Relaxed structures from a DFT study of P substituting for Ni at the coincidence interface of NiAl(110) with N-terminated wurtzite AlN(000-1)

They can include metastable forms and reference structures, such as a clean host or a free molecule. Learned potentials proposed many of the starting structures, and made any amorphous part.

A periodic cell (Al98N44Ni53P), relaxed in r2SCAN with the first 38 atoms held:
196
Lattice="0 8.0993 0 -11.4542 0 0 0.2327 -0.3445 24.4566" pbc="T T T"
N -10.831 3.317 20.547
N -6.683 7.758 20.545
N -9.78 0.406 20.621
N -1.451 1.138 20.65
N -4.585 1.871 20.622
N -7.696 2.583 20.568
N -2.509 4.079 20.589
N -5.62 4.825 20.615
N -8.712 5.543 20.612
N -0.382 6.274 20.596
N -3.549 7.023 20.559
Al -2.155 5.847 21.09
Al -3.206 0.655 21.216
Al -6.334 1.389 21.159
Al -9.443 2.183 21.192
Al -1.115 2.923 21.241
Al -10.458 5.036 21.162
Al -5.301 6.611 21.161
Al -0.059 -0.08 21.291
Al -4.247 3.633 21.283
Al -7.349 4.309 21.256
Al -8.4 7.311 21.261
Ni -6.362 7.704 23.45
Ni -9.267 3.592 23.529
Ni -3.523 7.71 23.565
Al -10.706 1.596 23.739
Al -7.821 1.606 23.709
Al -4.938 1.633 23.685
Al -2.098 1.623 23.724
Ni -6.432 3.643 23.675
Ni -0.684 3.629 23.657
Ni -3.584 3.658 23.727
Al -7.819 5.661 23.746
Ni -9.199 7.661 23.707
Ni -0.631 7.693 23.741
Al -10.674 5.668 23.791
Al -4.978 5.652 23.759
Al -2.094 5.662 23.805
Al -10.925 3.974 1.223
Al -8.091 3.975 1.223
Al -8.04 8.035 1.222
Al -5.231 8.046 1.172
Al -2.376 8.043 1.228
Ni -9.489 1.931 1.269
Ni -6.641 1.98 1.272
Ni -3.805 1.982 1.292
Ni -0.928 1.954 1.292
Al -5.234 3.99 1.259
Al -2.353 3.989 1.251
Ni -9.473 6.008 1.318
Ni -6.654 5.997 1.325
Ni -3.814 6.019 1.292
Ni -0.904 6.014 1.292
Al -10.923 8.033 1.27
Ni -6.643 8.046 3.248
Ni -3.819 8.047 3.234
Al -10.962 1.967 3.277
Al -8.089 1.967 3.285
Al -5.229 1.969 3.283
Al -2.38 1.968 3.285
Ni -9.517 3.991 3.255
Ni -6.659 3.999 3.314
Ni -3.814 3.989 3.298
Ni -0.943 3.992 3.261
Al -10.96 6.012 3.296
Al -8.085 6.017 3.319
Al -5.226 6.02 3.307
Al -2.381 6.016 3.289
Ni -9.506 8.039 3.289
Ni -0.96 8.036 3.283
Al -10.989 -0.053 5.268
Al -8.081 -0.056 5.293
Al -5.226 -0.055 5.307
Al -2.428 -0.052 5.288
Ni -9.562 1.96 5.279
Ni -6.64 1.976 5.275
Ni -3.822 1.983 5.311
Ni -0.987 1.965 5.297
Al -10.987 3.998 5.271
Al -8.119 3.997 5.303
Al -2.408 3.999 5.299
Ni -9.558 6.035 5.315
Ni -6.642 5.999 5.323
Ni -3.818 6.011 5.327
Ni -0.984 6.036 5.324
Al -5.236 3.994 5.35
Ni -0.987 -0.067 7.237
Al -8.094 1.976 7.228
Ni -1.037 4.019 7.232
Ni -6.629 -0.094 7.302
Ni -9.604 -0.042 7.253
Al -11.068 2.028 7.331
Ni -9.579 3.992 7.269
Al -8.137 6.046 7.298
Ni -3.813 -0.016 7.388
Al -5.292 1.985 7.369
Al -2.406 1.973 7.367
Ni -6.711 4.025 7.361
Ni -3.819 3.99 7.429
Al -11.004 5.958 7.357
Al -5.228 6.023 7.383
Al -2.394 6.029 7.387
Al -10.977 -0.058 9.2
Al -8.12 0.034 9.21
Ni -9.511 1.935 9.156
Al -2.273 -0.015 9.335
Ni -11.082 3.876 9.296
Al -8.324 4.124 9.298
Al -5.33 -0.036 9.39
Ni -6.91 2.128 9.412
Al -2.325 3.944 9.378
Al -5.352 4.047 9.399
Ni -6.775 6.087 9.385
Ni -9.562 6.157 9.368
Ni -3.957 1.967 9.451
Ni -3.755 6.009 9.46
Ni -0.854 6.038 9.481
P -11.246 2.009 10.489
Ni -3.705 -0.102 11.149
Ni -0.656 0.094 11.23
Al -10.752 5.372 11.231
Al -8.735 2.381 11.275
Ni -1.004 3.582 11.318
Ni -3.954 3.848 11.306
Ni -6.979 4.206 11.267
Al -5.235 6.084 11.344
Al -8.127 6.484 11.274
Al -5.675 1.949 11.364
Al -2.271 5.916 11.401
Al -2.563 1.856 11.494
N -8.308 7.24 13.018
N -3.119 0.77 13.121
N -6.174 1.447 13.143
N -9.28 2.157 13.067
N -10.447 5.144 13.106
N -0.032 -0.036 13.163
N -1.109 2.924 13.228
N -7.288 4.373 13.248
N -5.231 6.564 13.194
N -4.164 3.657 13.295
N -2.117 5.896 13.281
Al -9.717 0.38 13.588
Al -10.763 3.342 13.639
Al -3.492 7.095 13.74
Al -6.588 7.778 13.673
Al -1.339 1.138 13.784
Al -4.477 1.916 13.836
Al -7.569 2.625 13.766
Al -2.444 4.127 13.797
Al -5.556 4.808 13.793
Al -8.681 5.52 13.76
Al -0.363 6.343 13.767
N -9.719 0.388 15.538
N -7.634 2.594 15.648
N -10.755 3.332 15.573
N -8.7 5.547 15.635
N -3.497 7.058 15.648
N -6.625 7.769 15.591
N -1.398 1.131 15.661
N -4.516 1.868 15.698
N -2.442 4.093 15.695
N -5.569 4.819 15.684
N -0.35 6.285 15.659
Al -0.001 -0.051 16.207
Al -6.271 1.408 16.229
Al -9.394 2.134 16.175
Al -1.058 2.899 16.206
Al -7.316 4.363 16.225
Al -10.439 5.085 16.213
Al -2.111 5.856 16.225
Al -5.247 6.585 16.207
Al -8.369 7.315 16.189
Al -3.138 0.694 16.263
Al -4.19 3.642 16.252
N -0.04 -0.025 18.114
N -3.166 0.719 18.148
N -6.296 1.437 18.116
N -9.424 2.162 18.079
N -1.09 2.91 18.105
N -4.225 3.654 18.139
N -7.344 4.385 18.119
N -10.454 5.112 18.111
N -2.131 5.871 18.129
N -5.27 6.602 18.104
N -8.397 7.332 18.089
Al -9.761 0.42 18.714
Al -1.418 1.162 18.732
Al -4.557 1.901 18.717
Al -7.685 2.623 18.672
Al -10.803 3.349 18.667
Al -2.475 4.097 18.69
Al -5.602 4.841 18.709
Al -8.711 5.575 18.704
Al -0.373 6.314 18.688
Al -3.525 7.056 18.672
Al -6.656 7.78 18.665

A periodic cell (Al98N44Ni53P), relaxed in r2SCAN with the first 38 atoms held:
196
Lattice="0 8.0993 0 -11.4542 0 0 0.2327 -0.3445 24.4566" pbc="T T T"
N -10.831 3.317 20.547
N -6.683 7.758 20.545
N -9.78 0.406 20.621
N -1.451 1.138 20.65
N -4.585 1.871 20.622
N -7.696 2.583 20.568
N -2.509 4.079 20.589
N -5.62 4.825 20.615
N -8.712 5.543 20.612
N -0.382 6.274 20.596
N -3.549 7.023 20.559
Al -2.155 5.847 21.09
Al -3.206 0.655 21.216
Al -6.334 1.389 21.159
Al -9.443 2.183 21.192
Al -1.115 2.923 21.241
Al -10.458 5.036 21.162
Al -5.301 6.611 21.161
Al -0.059 -0.08 21.291
Al -4.247 3.633 21.283
Al -7.349 4.309 21.256
Al -8.4 7.311 21.261
Ni -6.362 7.704 23.45
Ni -9.267 3.592 23.529
Ni -3.523 7.71 23.565
Al -10.706 1.596 23.739
Al -7.821 1.606 23.709
Al -4.938 1.633 23.685
Al -2.098 1.623 23.724
Ni -6.432 3.643 23.675
Ni -0.684 3.629 23.657
Ni -3.584 3.658 23.727
Al -7.819 5.661 23.746
Ni -9.199 7.661 23.707
Ni -0.631 7.693 23.741
Al -10.674 5.668 23.791
Al -4.978 5.652 23.759
Al -2.094 5.662 23.805
Al -10.907 3.981 1.23
Al -8.07 3.981 1.231
Al -8.009 8.039 1.219
Al -2.361 8.047 1.232
Al -5.204 8.051 1.183
Ni -9.469 1.937 1.269
Ni -6.61 1.987 1.267
Ni -3.781 1.991 1.299
Ni -0.911 1.957 1.3
Al -5.205 3.997 1.269
Al -2.329 3.996 1.259
Ni -9.452 6.013 1.326
Ni -6.626 6 1.332
Ni -3.793 6.024 1.296
Ni -0.887 6.021 1.302
Al -10.902 8.036 1.265
Ni -9.466 -0.045 3.272
Ni -6.599 -0.041 3.257
Ni -3.772 -0.039 3.261
Al -10.925 1.981 3.27
Al -8.04 1.981 3.272
Al -5.179 1.983 3.293
Al -2.342 1.982 3.29
Ni -9.489 4.002 3.279
Ni -6.616 4.008 3.308
Ni -3.751 4.007 3.319
Ni -0.904 3.999 3.296
Al -10.919 6.024 3.306
Al -8.044 6.029 3.326
Al -5.182 6.033 3.324
Al -2.338 6.029 3.3
Ni -0.918 8.052 3.27
Ni -9.501 1.988 5.233
Al -10.928 -0.033 5.27
Al -8.027 -0.038 5.286
Al -5.167 -0.037 5.323
Al -2.349 -0.031 5.319
Ni -6.59 2.002 5.264
Ni -3.731 2.009 5.331
Ni -0.924 1.983 5.276
Al -10.941 4.024 5.337
Al -8.078 4.023 5.313
Al -5.168 4.018 5.336
Ni -6.596 6.016 5.347
Ni -3.729 6.024 5.349
Ni -9.503 6.052 5.328
Ni -0.922 6.068 5.307
Al -2.293 4.02 5.385
Al -10.937 1.963 7.235
Al -8.048 2.013 7.198
Ni -9.486 -0.021 7.275
Ni -6.595 -0.037 7.334
Ni -0.906 0.001 7.309
Al -5.18 2.004 7.332
Ni -6.634 4.038 7.316
Al -10.938 6.088 7.313
Al -8.057 6.06 7.324
Ni -3.72 -0.008 7.401
Al -2.317 2.015 7.408
Ni -3.753 4.023 7.401
Ni -9.554 4.053 7.416
Al -2.298 6.031 7.41
Al -5.168 6.063 7.381
Ni -0.8 4.007 7.622
Ni -9.465 2.052 9.136
Ni -6.725 2.082 9.211
Al -10.812 -0.068 9.311
Al -8.06 0.099 9.269
Al -5.236 0.009 9.386
Al -2.202 -0.042 9.379
Ni -0.738 1.921 9.408
P -10.794 3.951 9.367
Al -8.073 4.033 9.376
Al -5.289 4.084 9.357
Ni -9.474 6.012 9.398
Ni -6.701 6.151 9.402
Ni -3.878 2.001 9.466
Al -2.442 3.98 9.467
Ni -0.769 5.917 9.482
Ni -3.74 6.096 9.481
Ni -0.659 3.736 11.106
Ni -3.618 0.038 11.224
Ni -0.599 -0.072 11.274
Al -10.356 1.893 11.27
Al -5.73 1.943 11.301
Ni -4.046 3.84 11.326
Ni -6.786 4.361 11.289
Al -8.072 6.471 11.302
Al -10.754 5.732 11.365
Al -2.239 5.971 11.397
Al -5.182 6.176 11.363
Al -2.31 2.014 11.48
N -9.551 2.116 12.997
N -8.364 7.234 13.043
N -3.165 0.747 13.141
N -6.268 1.444 13.068
N -1.198 2.884 13.072
N -0.09 -0.065 13.207
N -7.38 4.362 13.185
N -10.522 5.172 13.176
N -5.277 6.567 13.218
N -4.233 3.645 13.28
N -2.17 5.863 13.28
Al -7.744 2.597 13.577
Al -9.781 0.342 13.652
Al -10.879 3.368 13.654
Al -6.643 7.784 13.667
Al -1.412 1.111 13.791
Al -4.552 1.895 13.785
Al -2.516 4.104 13.769
Al -5.636 4.79 13.769
Al -8.74 5.514 13.77
Al -0.446 6.327 13.827
Al -3.537 7.077 13.752
N -7.723 2.578 15.537
N -9.772 0.369 15.568
N -10.835 3.333 15.571
N -8.748 5.535 15.642
N -6.674 7.762 15.582
N -1.449 1.131 15.661
N -4.579 1.854 15.661
N -2.485 4.071 15.669
N -5.627 4.802 15.663
N -0.412 6.281 15.698
N -3.54 7.038 15.658
Al -0.057 -0.054 16.23
Al -6.343 1.414 16.183
Al -9.449 2.131 16.157
Al -1.114 2.89 16.228
Al -4.244 3.623 16.225
Al -7.371 4.328 16.19
Al -10.487 5.08 16.221
Al -2.168 5.835 16.238
Al -5.298 6.57 16.196
Al -8.406 7.299 16.199
Al -3.199 0.686 16.251
N -0.073 -0.026 18.126
N -3.199 0.716 18.139
N -6.333 1.439 18.087
N -9.453 2.16 18.066
N -1.121 2.906 18.114
N -4.253 3.647 18.12
N -7.372 4.368 18.097
N -10.481 5.107 18.115
N -2.163 5.859 18.135
N -5.301 6.594 18.097
N -8.422 7.324 18.094
Al -9.784 0.417 18.714
Al -1.451 1.157 18.738
Al -4.591 1.897 18.707
Al -7.713 2.617 18.671
Al -10.828 3.345 18.67
Al -2.508 4.089 18.696
Al -5.631 4.832 18.7
Al -8.731 5.564 18.701
Al -0.399 6.308 18.691
Al -3.555 7.05 18.67
Al -6.68 7.78 18.66

A periodic cell (Al98N44Ni53P), relaxed in r2SCAN with the first 38 atoms held:
196
Lattice="0 8.0993 0 -11.4542 0 0 0.2327 -0.3445 24.4566" pbc="T T T"
N -10.831 3.317 20.547
N -6.683 7.758 20.545
N -9.78 0.406 20.621
N -1.451 1.138 20.65
N -4.585 1.871 20.622
N -7.696 2.583 20.568
N -2.509 4.079 20.589
N -5.62 4.825 20.615
N -8.712 5.543 20.612
N -0.382 6.274 20.596
N -3.549 7.023 20.559
Al -2.155 5.847 21.09
Al -3.206 0.655 21.216
Al -6.334 1.389 21.159
Al -9.443 2.183 21.192
Al -1.115 2.923 21.241
Al -10.458 5.036 21.162
Al -5.301 6.611 21.161
Al -0.059 -0.08 21.291
Al -4.247 3.633 21.283
Al -7.349 4.309 21.256
Al -8.4 7.311 21.261
Ni -6.362 7.704 23.45
Ni -9.267 3.592 23.529
Ni -3.523 7.71 23.565
Al -10.706 1.596 23.739
Al -7.821 1.606 23.709
Al -4.938 1.633 23.685
Al -2.098 1.623 23.724
Ni -6.432 3.643 23.675
Ni -0.684 3.629 23.657
Ni -3.584 3.658 23.727
Al -7.819 5.661 23.746
Ni -9.199 7.661 23.707
Ni -0.631 7.693 23.741
Al -10.674 5.668 23.791
Al -4.978 5.652 23.759
Al -2.094 5.662 23.805
Al -10.897 3.99 1.219
Al -8.06 3.989 1.216
Al -8.003 8.047 1.222
Al -5.186 8.059 1.182
Al -2.342 8.055 1.236
Ni -9.464 1.945 1.265
Ni -6.6 1.993 1.261
Ni -3.756 1.997 1.293
Ni -0.897 1.968 1.293
Al -5.188 4.004 1.254
Al -2.313 4.005 1.251
Ni -9.446 6.023 1.321
Ni -6.615 6.01 1.322
Ni -3.774 6.034 1.29
Ni -0.874 6.031 1.303
Al -10.891 8.044 1.268
Ni -9.472 4.018 3.235
Ni -9.459 -0.027 3.298
Ni -6.573 -0.024 3.251
Ni -3.732 -0.022 3.269
Ni -0.889 -0.031 3.281
Al -10.908 1.995 3.275
Al -8.024 1.991 3.261
Al -5.144 1.995 3.267
Al -2.307 1.998 3.294
Ni -6.584 4.022 3.265
Ni -3.718 4.027 3.294
Ni -0.881 4.021 3.276
Al -10.9 6.044 3.314
Al -2.302 6.049 3.309
Al -8.025 6.053 3.311
Al -5.154 6.055 3.302
Ni -9.477 2.013 5.241
Ni -6.533 2.005 5.224
Al -7.995 4.041 5.223
Al -10.895 -0.012 5.309
Al -7.996 -0.015 5.283
Al -5.125 -0.014 5.314
Al -2.304 -0.012 5.335
Ni -3.7 2.022 5.318
Ni -0.888 1.998 5.303
Al -10.916 4.047 5.304
Al -5.142 4.04 5.282
Ni -9.465 6.074 5.331
Ni -6.553 6.058 5.321
Ni -3.708 6.051 5.326
Al -2.268 4.043 5.356
Ni -0.869 6.075 5.361
Ni -9.341 4.022 7.145
Al -7.959 2.025 7.156
Ni -9.447 0.009 7.296
Ni -6.539 0.002 7.324
Ni -0.842 0.018 7.348
Al -5.151 2.044 7.317
Al -10.894 2.091 7.282
Ni -3.77 4.046 7.31
Ni -6.571 4.083 7.275
Al -7.996 6.106 7.315
Ni -3.693 0.061 7.416
Al -2.28 2.06 7.41
Al -10.834 6.029 7.399
Al -5.127 6.117 7.373
Al -2.313 6.115 7.391
Ni -0.924 4.091 7.494
Ni -9.341 2.073 9.07
Ni -6.682 2.171 9.214
Ni -10.533 4.179 9.194
Al -10.779 0.024 9.322
Al -7.981 0.181 9.284
Al -8.104 4.136 9.305
Al -5.299 4.166 9.349
Al -5.193 0.113 9.413
Al -2.176 0.142 9.416
Al -2.614 4.134 9.385
Ni -0.857 6.077 9.423
Ni -6.614 6.235 9.411
Ni -9.306 6.273 9.432
Ni -3.863 2.096 9.45
Ni -0.594 2.078 9.46
Ni -3.74 6.273 9.51
P -0.609 4.039 10.588
Al -10.173 1.981 11.182
Ni -0.573 0.003 11.286
Ni -3.562 0.318 11.318
Al -5.776 1.953 11.343
Ni -6.814 4.396 11.266
Al -10.683 5.817 11.316
Al -8.007 6.548 11.338
Ni -4.128 3.765 11.354
Al -5.162 6.218 11.386
Al -2.256 6.219 11.405
Al -2.084 2.278 11.463
N -9.593 2.148 12.974
N -6.327 1.446 13.096
N -10.559 5.173 13.135
N -8.395 7.252 13.064
N -0.144 -0.065 13.233
N -1.287 2.814 13.191
N -7.426 4.369 13.164
N -2.21 5.839 13.243
N -5.322 6.548 13.234
N -3.261 0.665 13.275
N -4.295 3.635 13.297
Al -9.84 0.363 13.641
Al -7.787 2.609 13.593
Al -10.965 3.367 13.644
Al -6.673 7.786 13.699
Al -1.509 1.07 13.828
Al -4.59 1.874 13.809
Al -2.567 4.081 13.782
Al -5.691 4.78 13.779
Al -8.792 5.516 13.761
Al -0.479 6.313 13.811
Al -3.593 7.028 13.813
N -7.761 2.579 15.544
N -9.804 0.372 15.562
N -10.871 3.328 15.564
N -8.784 5.532 15.637
N -6.701 7.756 15.604
N -1.487 1.099 15.705
N -4.618 1.851 15.689
N -2.525 4.068 15.683
N -5.671 4.794 15.673
N -0.445 6.265 15.69
N -3.576 6.999 15.704
Al -0.087 -0.068 16.23
Al -6.377 1.414 16.196
Al -9.487 2.13 16.159
Al -1.152 2.871 16.219
Al -4.28 3.619 16.236
Al -7.411 4.327 16.198
Al -10.52 5.071 16.218
Al -5.336 6.554 16.221
Al -8.442 7.298 16.196
Al -3.237 0.668 16.261
Al -2.19 5.818 16.261
N -0.085 -0.036 18.129
N -6.358 1.437 18.097
N -9.474 2.157 18.068
N -1.139 2.901 18.114
N -4.273 3.646 18.131
N -7.395 4.365 18.103
N -10.498 5.101 18.114
N -5.325 6.587 18.114
N -8.443 7.32 18.094
N -3.224 0.708 18.151
N -2.174 5.852 18.152
Al -9.802 0.413 18.713
Al -1.467 1.15 18.73
Al -4.609 1.893 18.707
Al -7.734 2.614 18.672
Al -10.848 3.34 18.668
Al -2.523 4.082 18.697
Al -5.65 4.827 18.706
Al -8.75 5.562 18.7
Al -0.411 6.302 18.694
Al -3.572 7.043 18.672
Al -6.701 7.777 18.662

A periodic cell (Al98N44Ni53P), relaxed in r2SCAN with the first 38 atoms held:
196
Lattice="0 8.0993 0 -11.4542 0 0 0.2327 -0.3445 24.4566" pbc="T T T"
N -10.831 3.317 20.547
N -6.683 7.758 20.545
N -9.78 0.406 20.621
N -1.451 1.138 20.65
N -4.585 1.871 20.622
N -7.696 2.583 20.568
N -2.509 4.079 20.589
N -5.62 4.825 20.615
N -8.712 5.543 20.612
N -0.382 6.274 20.596
N -3.549 7.023 20.559
Al -2.155 5.847 21.09
Al -3.206 0.655 21.216
Al -6.334 1.389 21.159
Al -9.443 2.183 21.192
Al -1.115 2.923 21.241
Al -10.458 5.036 21.162
Al -5.301 6.611 21.161
Al -0.059 -0.08 21.291
Al -4.247 3.633 21.283
Al -7.349 4.309 21.256
Al -8.4 7.311 21.261
Ni -6.362 7.704 23.45
Ni -9.267 3.592 23.529
Ni -3.523 7.71 23.565
Al -10.706 1.596 23.739
Al -7.821 1.606 23.709
Al -4.938 1.633 23.685
Al -2.098 1.623 23.724
Ni -6.432 3.643 23.675
Ni -0.684 3.629 23.657
Ni -3.584 3.658 23.727
Al -7.819 5.661 23.746
Ni -9.199 7.661 23.707
Ni -0.631 7.693 23.741
Al -10.674 5.668 23.791
Al -4.978 5.652 23.759
Al -2.094 5.662 23.805
Al -10.908 3.975 1.218
Al -8.067 3.975 1.224
Al -8.017 8.032 1.227
Al -5.208 8.043 1.181
Al -2.355 8.039 1.228
Ni -9.469 1.932 1.267
Ni -6.617 1.974 1.26
Ni -3.78 1.979 1.294
Ni -0.91 1.952 1.297
Al -5.209 3.987 1.264
Al -2.333 3.988 1.251
Ni -9.456 6.008 1.32
Ni -6.631 5.994 1.327
Ni -3.791 6.017 1.295
Ni -0.886 6.012 1.299
Al -10.902 8.029 1.265
Ni -9.489 3.982 3.239
Ni -3.766 8.041 3.241
Al -10.924 1.963 3.276
Al -8.042 1.96 3.278
Al -5.187 1.963 3.282
Al -2.343 1.964 3.289
Ni -6.617 3.999 3.305
Ni -3.755 3.985 3.309
Ni -0.907 3.979 3.268
Al -10.927 6.008 3.307
Al -8.056 6.014 3.322
Al -5.179 6.015 3.311
Al -2.329 6.011 3.301
Ni -9.484 8.037 3.293
Ni -6.604 8.03 3.261
Ni -0.914 8.042 3.273
Al -10.939 -0.057 5.301
Al -8.043 -0.06 5.282
Al -5.157 -0.058 5.294
Al -2.341 -0.057 5.308
Ni -9.504 1.951 5.255
Ni -6.576 1.971 5.275
Ni -3.751 1.978 5.322
Ni -0.931 1.965 5.286
Al -10.946 3.992 5.289
Al -8.071 4 5.269
Al -5.164 3.996 5.32
Ni -9.536 6.029 5.339
Ni -6.587 6.018 5.338
Ni -3.725 6.012 5.329
Ni -0.915 6.027 5.348
Al -2.323 3.994 5.358
Al -7.995 1.992 7.226
Ni -9.489 3.965 7.235
Ni -6.58 -0.102 7.275
Ni -0.908 -0.058 7.314
Ni -9.498 -0.047 7.296
Al -10.973 1.994 7.279
Ni -6.631 4.059 7.264
Al -8.081 6.037 7.289
Ni -3.731 -0.029 7.358
Al -5.224 1.969 7.372
Al -2.332 1.967 7.384
Ni -3.787 3.975 7.419
Ni -0.913 3.984 7.399
Al -10.916 5.965 7.408
Al -5.151 6.018 7.365
Al -2.32 6.004 7.41
Ni -9.478 1.954 9.081
Al -7.987 0.085 9.208
Al -8.24 4.119 9.244
Al -5.183 -0.083 9.312
Al -10.872 -0.044 9.323
Al -5.342 3.991 9.347
Al -2.231 -0.094 9.382
Ni -3.819 1.94 9.44
Ni -0.832 1.916 9.417
Ni -10.833 3.954 9.365
Al -2.343 3.953 9.416
Ni -6.717 6.105 9.379
Ni -9.449 6.185 9.426
Ni -3.741 5.995 9.478
Ni -0.804 5.967 9.493
P -7.877 2.177 10.575
Ni -3.721 -0.051 11.193
Ni -6.928 4.279 11.239
Ni -0.64 -0.004 11.29
Al -5.647 1.83 11.284
Al -10.356 2.155 11.271
Ni -0.899 3.622 11.259
Ni -4.029 3.783 11.287
Al -10.714 5.384 11.29
Al -5.221 6.066 11.347
Al -8.09 6.519 11.312
Al -2.248 5.916 11.404
Al -2.422 1.879 11.519
N -8.357 7.255 13.046
N -3.162 0.759 13.117
N -6.226 1.438 13.098
N -9.599 2.155 13.075
N -0.103 -0.055 13.194
N -1.197 2.903 13.177
N -7.375 4.373 13.196
N -10.505 5.166 13.176
N -5.274 6.556 13.188
N -4.227 3.653 13.27
N -2.169 5.875 13.282
Al -9.799 0.366 13.638
Al -7.747 2.596 13.565
Al -10.892 3.388 13.73
Al -3.537 7.082 13.743
Al -6.628 7.786 13.671
Al -1.398 1.124 13.813
Al -4.544 1.914 13.806
Al -2.519 4.116 13.788
Al -5.636 4.785 13.771
Al -8.736 5.526 13.774
Al -0.428 6.333 13.795
N -7.716 2.581 15.539
N -9.773 0.373 15.568
N -10.836 3.348 15.628
N -8.746 5.542 15.646
N -3.542 7.05 15.649
N -6.666 7.762 15.586
N -1.45 1.134 15.678
N -4.567 1.864 15.677
N -2.493 4.086 15.689
N -5.623 4.807 15.665
N -0.408 6.287 15.683
Al -0.053 -0.052 16.229
Al -6.338 1.419 16.181
Al -9.444 2.135 16.16
Al -1.121 2.899 16.241
Al -4.243 3.634 16.24
Al -7.371 4.331 16.189
Al -10.485 5.097 16.234
Al -2.162 5.848 16.233
Al -5.295 6.574 16.2
Al -8.405 7.307 16.196
Al -3.196 0.69 16.26
N -0.071 -0.023 18.128
N -3.199 0.717 18.146
N -6.331 1.441 18.087
N -9.449 2.162 18.072
N -1.125 2.91 18.126
N -4.254 3.652 18.131
N -7.371 4.371 18.098
N -10.48 5.117 18.126
N -2.161 5.867 18.135
N -5.298 6.596 18.1
N -8.419 7.328 18.094
Al -9.782 0.419 18.713
Al -1.449 1.159 18.738
Al -4.59 1.899 18.708
Al -7.711 2.619 18.669
Al -10.826 3.348 18.666
Al -2.508 4.095 18.696
Al -5.632 4.836 18.702
Al -8.728 5.569 18.7
Al -0.399 6.313 18.692
Al -3.553 7.052 18.671
Al -6.678 7.783 18.658
